Computed values

the reaction Ru(dmpd)2* + H* → Ru(dmpd)* + Hdmpd* on Ru(0001), Hdmpd: 2,4-dimethyl-1,3-pentadiene, dmpd: 2,4-dimethylpentadienyl
functional: rev-vdW-DF2
remark: the saddle is only one stage's, and another may be higher; DFT didn't follow the whole path
Ru-C separation at the saddle point for the dissociating bond: 2.15 Å
dTS(C-H), forming bond: 1.64 Å
magnitude of the imaginary frequency at the transition state in the rigid-slab approximation: 767 1/cm
q_ads(TS), net Bader charge: -0.30 e
change in forward activation energy on including zero-point energy: -0.12 eV